DFT results

Crystal  System  Functional  Remark  Result
germanium dangling bond with two Si back-bonds and one Ge back-bond near the SiO2/Si0.75Ge0.25(001) interface, Si0.75Ge0.25 relaxed  1.4 Å into the Si0.75Ge0.25 from interface 1  r²SCAN  one site in one model; the same calculation in HSE06 failed its lab check on Si and SiC  (0/-1) charge transition level above the VBM of Si0.75Ge0.25 0.54 eV
a Si vacancy near the interface of pseudomorphic Si0.75Ge0.25 on Si(001)  4.8 Å into the Si from interface 1, at a site bonded to 4 Si  TASK  one site in one model; one charge is only metastable; the same calculation in HSE06 missed its lab check  (+2/+1) charge transition level above the VBM of Si0.75Ge0.25 -0.31 eV; (+1/0) charge transition level above the VBM of Si0.75Ge0.25 -0.26 eV